{"formula": "adsorbed ZrCl4 on clean CoSi2(111) with a Si–Co–Si triple layer as the outermost layer", "case": "molecularly adsorbed at 0.91 per nm²", "xc": "vdW-DF2", "remark": "at best metastable, as a reacted form is lower in r2SCAN+rVV10", "shortest Zr_ads–Co_surf bond distance [Å]": 2.80}